With r²SCAN, we obtain for CaScZr2N4 (Imma) a volume of 12 Å³/atom.